Computed values

Q: What does r²SCAN on r²SCAN+rVV10 geometries give for the adsorbed product of the step O-H* + O-WF5* → (O)2WF4* + HF (earlier: WF6 binds at O-H and loses F as HF) on amorphous SiO2 with 4.1 OH groups/nm² (at a coverage of 0.69/nm²) (remark: one small patch, and a learned potential made the glass; the surface is metastable, as it has a lower form; the product may have lower forms)?
A: The ΔE_vac relative to the adsorbate-free surface is 0.21 eV.

Q: What does r²SCAN on r²SCAN+rVV10 geometries give for intact adsorbed SiH3Cl on amorphous Al2O3 with 7.2 OH per nm² (coverage 0.90 per nm²) (remark: one small patch, and a learned potential made the glass; the surface is metastable, as it has a lower form; a bond of the surface opens)?
A: The ΔE_vac relative to the adsorbate-free surface is 0.25 eV.

Q: What does r²SCAN on r²SCAN+rVV10 geometries give for intact adsorbed GaEt3 on Si3N4(0001) (β phase, NH2: 6.0 nm⁻², NH: 6.0 nm⁻²) (at a coverage of 0.67/nm²)?
A: The ΔE_vac relative to the adsorbate-free surface is 0.88 eV.

Task: estimate the r²SCAN on r²SCAN+rVV10 geometries result for the adsorbed product of the step O-H* + O-Hf(NMe2)3* → (O)2Hf(NMe2)2* + HNMe2 (earlier: Hf(NMe2)4 binds at O-H and loses NMe2 as HNMe2) on hydroxylated monoclinic HfO2(-111), with 2.3 terminal OH and 2.3 bridging OH per nm² (coverage 0.76 per nm²) (remark: the product may have lower forms).
Answer: ΔE_vac relative to the adsorbate-free surface -0.33 eV

Q: What does r²SCAN on r²SCAN+rVV10 geometries give for intact adsorbed TaF5 on H/Si(100)-(2×1) (1 ML, one H per dimer atom) (at a coverage of 0.85/nm²)?
A: The ΔE_vac relative to the adsorbate-free surface is 0.38 eV.